First-principles data

4H-SiC (P63mc) with As on 1.56% of the Si sites (7.6×10²⁰ cm⁻³), periodic array of neutral dopants, site beside 4 C (quasi-cubic), at the undoped r2SCAN lattice, site symmetry 3m, no spin-orbit coupling / HSE06 on r2SCAN geometries (remark: not checked against measurements; another form is close in energy, and other methods may prefer it) / change in energy on doping of the lowest level arising from the conduction band edge splitting -0.121 eV / lowest-sublevel spectral weight of the split conduction band minimum (CBM) 21 % / energy shift on doping of the second-lowest component of the split conduction band minimum -0.046 eV / spectral weight (split conduction band edge, 2nd-lowest level) 76 %
Ge-doped 4H-SiC (P6₃mc, 3.0×10²¹ cm⁻³, 6.25% of Si sites substituted), neutral dopant in a periodic supercell, hexagonal site with 4 C neighbors, undoped r2SCAN lattice parameters, 3m site symmetry, without SOC / TASK on r2SCAN geometries (remark: not checked against measurements; another form is close in energy, and other methods may prefer it) / change in energy on doping of the lowest level arising from the conduction band edge splitting 0.006 eV / lowest-sublevel spectral weight of the split conduction band minimum (CBM) 29 % / energy shift on doping of the second-lowest component of the split conduction band minimum 0.068 eV / spectral weight (split conduction band edge, 2nd-lowest level) 61 % / change in energy on doping of the third-lowest component of the split conduction band edge 0.307 eV / spectral weight of the third-lowest level into which the conduction band edge splits 8 %
As-site-doped GaAs (F-43m) with 6.9×10²⁰ S atoms per cm³ (3.12% of that sublattice), regularly spaced neutral dopants, constrained to the pristine r2SCAN cell, no SO coupling / r²SCAN (remark: not checked against measurements) / change in energy on doping of the lowest level arising from the conduction band edge splitting -0.158 eV / lowest-sublevel spectral weight of the split conduction band minimum (CBM) 86 % / energy shift on doping of the second-lowest component of the split conduction band minimum 0.250 eV / spectral weight (split conduction band edge, 2nd-lowest level) 12 %
F-43m phase of InP with Sn-for-In substitution at 6.25% of the In positions (doping level 1.2×10²¹ cm⁻³), non-SOC calculation, ordered array of charge-neutral dopants, undoped r2SCAN+rVV10 cell parameters / TASK on r2SCAN geometries (remark: not checked against measurements; its carriers are neither clearly free nor bound; the conduction band edge is ill-defined) / doping-induced conduction band edge shift ΔEc for the lowest split level (majority spin) -0.336 eV / fraction of the majority-spin conduction-band-edge spectral weight in the lowest of its split levels 78 % / energy shift upon doping of the second-lowest majority-spin level of the split conduction band minimum 0.587 eV / spectral weight of the second-lowest level into which the conduction band edge splits (majority spin) 19 %
4H-SiC (P63mc) with P on 2.08% of the C sites (1.0×10²¹ cm⁻³), periodic array of neutral dopants, site beside 4 Si (hexagonal), at the undoped r2SCAN lattice, site symmetry 3m, no spin-orbit coupling / TASK on r2SCAN geometries (remark: not checked against measurements; another form is close in energy, and other methods may prefer it) / change in energy on doping of the lowest level arising from the conduction band edge splitting -0.309 eV / lowest-sublevel spectral weight of the split conduction band minimum (CBM) 29 % / energy shift on doping of the second-lowest component of the split conduction band minimum -0.047 eV / spectral weight (split conduction band edge, 2nd-lowest level) 66 %
Bi-doped 4H-SiC (P6₃mc, 1.0×10²¹ cm⁻³, 2.08% of Si sites substituted), neutral dopant in a periodic supercell, quasi-cubic site with 4 C neighbors, undoped r2SCAN lattice parameters, 3m site symmetry, without SOC / r²SCAN (remark: not checked against measurements; another form is close in energy, and other methods may prefer it; its carriers are neither clearly free nor bound) / doping-induced conduction band edge shift ΔEc for the lowest split level (majority spin) -0.546 eV / fraction of the majority-spin conduction-band-edge spectral weight in the lowest of its split levels 11 % / energy shift upon doping of the second-lowest majority-spin level of the split conduction band minimum -0.063 eV / spectral weight of the second-lowest level into which the conduction band edge splits (majority spin) 65 % / shift on doping of the third-lowest level into which the conduction band edge splits (majority spin) 0.050 eV / spectral weight of the third-lowest level into which the conduction band edge splits (majority spin) 18 %
3C polytype of SiC (F-43m) with antimony substituting for 6.25% of the carbon at a dopant density of 3.0×10²¹ cm⁻³, regularly spaced neutral dopants, constrained to the pristine r2SCAN cell, no SO coupling / TASK on r2SCAN geometries (remark: not checked against measurements) / change in energy on doping of the lowest level arising from the conduction band edge splitting -1.246 eV / lowest-sublevel spectral weight of the split conduction band minimum (CBM) 30 % / energy shift on doping of the second-lowest component of the split conduction band minimum 0.140 eV / spectral weight (split conduction band edge, 2nd-lowest level) 66 %
0.463 at.% N-substituted Ge (Fd-3m, impurity density 2.0×10²⁰ cm⁻³), non-SOC calculation, ordered array of neutral impurities, host at its undoped r2SCAN lattice constants, conduction band edge defined at L / r²SCAN (remark: not checked against measurements) / change in energy on doping of the lowest level arising from the conduction band edge splitting -0.497 eV / lowest-sublevel spectral weight of the split conduction band minimum (CBM) 10 % / energy shift on doping of the second-lowest component of the split conduction band minimum -0.014 eV / spectral weight (split conduction band edge, 2nd-lowest level) 73 % / change in energy on doping of the third-lowest component of the split conduction band edge 0.226 eV / spectral weight of the third-lowest level into which the conduction band edge splits 14 %
Fd-3m germanium host with gallium impurities at 3.12% occupancy of the Ge site (1.4×10²¹ cm⁻³), non-SOC calculation, ordered array of neutral impurities, host at its undoped r2SCAN lattice constants, conduction band edge defined at L / r²SCAN (remark: not checked against measurements) / change in energy on doping of the lowest level arising from the conduction band edge splitting 0.068 eV / lowest-sublevel spectral weight of the split conduction band minimum (CBM) 74 % / energy shift on doping of the second-lowest component of the split conduction band minimum 0.292 eV / spectral weight (split conduction band edge, 2nd-lowest level) 23 %
Ga-site-doped GaAs (F-43m) with 3.4×10²⁰ Si atoms per cm³ (1.56% of that sublattice), regularly spaced neutral dopants, constrained to the pristine r2SCAN cell, no SO coupling / LAK on r2SCAN geometries (remark: not checked against measurements) / change in energy on doping of the lowest level arising from the conduction band edge splitting -0.082 eV / lowest-sublevel spectral weight of the split conduction band minimum (CBM) 86 % / energy shift on doping of the second-lowest component of the split conduction band minimum 0.164 eV / spectral weight (split conduction band edge, 2nd-lowest level) 12 %
0.781 at.% Ga-substituted Ge (Fd-3m, impurity density 3.4×10²⁰ cm⁻³), non-SOC calculation, ordered array of neutral impurities, host at its undoped r2SCAN lattice constants, conduction band edge defined at L / r²SCAN (remark: not checked against measurements) / change in energy on doping of the lowest level arising from the conduction band edge splitting 0.019 eV / lowest-sublevel spectral weight of the split conduction band minimum (CBM) 75 % / energy shift on doping of the second-lowest component of the split conduction band minimum 0.066 eV / spectral weight (split conduction band edge, 2nd-lowest level) 21 %
Sb-doped 4H-SiC (P6₃mc, 1.3×10²¹ cm⁻³, 2.78% of C sites substituted), neutral dopant in a periodic supercell, hexagonal site with 4 Si neighbors, undoped r2SCAN lattice parameters, 3m site symmetry, without SOC / HSE06 on r2SCAN geometries (remark: not checked against measurements; another form is close in energy, and other methods may prefer it) / change in energy on doping of the lowest level arising from the conduction band edge splitting -0.261 eV / lowest-sublevel spectral weight of the split conduction band minimum (CBM) 75 % / energy shift on doping of the second-lowest component of the split conduction band minimum -0.030 eV / spectral weight (split conduction band edge, 2nd-lowest level) 18 %
Ge (Fd-3m) with In on 0.463% of the Ge sites (2.0×10²⁰ cm⁻³), periodic array of neutral dopants, at the undoped r2SCAN lattice, no spin-orbit coupling, conduction band edge taken at L / TASK on r2SCAN geometries (remark: not checked against measurements) / change in energy on doping of the lowest level arising from the conduction band edge splitting 0.011 eV / lowest-sublevel spectral weight of the split conduction band minimum (CBM) 74 % / energy shift on doping of the second-lowest component of the split conduction band minimum 0.056 eV / spectral weight (split conduction band edge, 2nd-lowest level) 24 %
ZnO (space group P63mc) with 2.08% Ta occupancy of the Zn sites (8.8×10²⁰ Ta atoms per cm³), ordered neutral dopants, r2SCAN lattice parameters of the pristine host, site symmetry 3m, spin-orbit coupling neglected / r²SCAN (remark: not checked against measurements; its carriers are neither clearly free nor bound; the conduction band edge is ill-defined) / change in energy on doping of the lowest level arising from the conduction band edge splitting -0.452 eV / lowest-sublevel spectral weight of the split conduction band minimum (CBM) 56 % / energy shift on doping of the second-lowest component of the split conduction band minimum 0.758 eV / spectral weight (split conduction band edge, 2nd-lowest level) 39 %
InGaZnO4 in the R3m structure with 25% Sn occupancy of the Zn positions (dopant density 3.1×10²¹ cm⁻³), host crystal with unmixed Ga and Zn layers at its undoped r2SCAN lattice constants, regularly spaced neutral dopants, without spin-orbit effects / r²SCAN (remark: not checked against measurements; the conduction band edge is ill-defined) / change in energy on doping of the lowest level arising from the conduction band edge splitting -0.715 eV / lowest-sublevel spectral weight of the split conduction band minimum (CBM) 82 % / energy shift on doping of the second-lowest component of the split conduction band minimum 1.728 eV / spectral weight (split conduction band edge, 2nd-lowest level) 17 %
Al-doped 4H-SiC (P6₃mc, 3.0×10²¹ cm⁻³, 6.25% of C sites substituted), neutral dopant in a periodic supercell, hexagonal site with 4 Si neighbors, undoped r2SCAN lattice parameters, 3m site symmetry, without SOC / LAK on r2SCAN geometries (remark: not checked against measurements; another form is close in energy, and other methods may prefer it; the conduction band edge is ill-defined) / dopant-induced shift of the lowest split conduction-band-edge level in the minority spin channel -2.130 eV / share of the minority-spin CBM spectral weight carried by the lowest split level 7 % / dopant-induced shift ΔE of the second-lowest sublevel of the minority-spin conduction-band edge -0.629 eV / share of the conduction-band-edge spectral weight in its second-lowest split component (minority spin) 11 % / shift on doping of the third-lowest level into which the conduction band edge splits (minority spin) -0.212 eV / spectral weight of the third-lowest level into which the conduction band edge splits (minority spin) 24 %